Calculated properties

Formula  Symmetry  Theory  Remark  log-log slope of magnetic moment versus volume  Bulk modulus under hydrostatic loading [GPa]
YCo2  P6/mmm  r²SCAN  -  0.89  104
hexagonal AgGdSi  P6̄2m, #189  r²SCAN  -  0.00  90.1
trigonal CrTiGeC  P3̄m1, #164  r²SCAN  -  1.11  158
hexagonal FeNb₆As₂  P6̄2m, #189  r²SCAN  -  9.19  189
orthorhombic Ga₅Sr₆  Immm, #71  r²SCAN  -  2.03  27.1
cubic MoVNbTi  F4̄3m, #216  r²SCAN  -  1.44  165
monoclinic VMnS₄  P2/m, #10  r2SCAN+rVV10  -  0.15  31.7
monoclinic ZnSrBa₃  P2₁/m, #11  r²SCAN  -  0.30  11.0
tetragonal CrMoTa₆  I4/mmm, #139  r²SCAN  -  7.08  193
Mn3Ni2RhAs3  Amm2  r²SCAN  -  0.59  129
tetragonal Ga₄CuCo₃  P4/mmm, #123  r²SCAN  -  2.19  165
hexagonal CuCr₃Ta₂  P6₃/mmc, #194  r²SCAN  -  15.1  183
orthorhombic FeV₅  Cmmm, #65  r²SCAN  -  13.0  152
TmMn4Al8  I4/mmm  r²SCAN  4f moments left out  1.49  97.3
orthorhombic Ru₆V₅As  Immm, #71  r²SCAN  -  5.06  253
triclinic TiMn₃La₄O₁₂  P1̄, #2  r2SCAN+U  -  0.09  147